Calculations on Hf₂MnCo(102) surface (P4/mmm) (outermost layer Hf₂MnCo, subsurface Hf₂MnCo) with r²SCAN yield a surface energy γ of 1.9 J m⁻². Calculations on Pr₅Sn₃(0001) surface (P6₃/mcm) (outermost layer half a layer of Pr, subsurface Pr₃Sn₃) with r²SCAN yield a surface energy γ of 0.8 J m⁻². With r²SCAN, we obtain for infinite-layer LaNiO₂(101) surface (outermost layer half a layer of O, subsurface LaNiO) a surface energy γ of 1.1 J m⁻². With r²SCAN, we obtain for the (0001) surface of LaNi2Si (R-3m) (ending in half a plane of La over Ni) a surface energy γ of 1.4 J m⁻².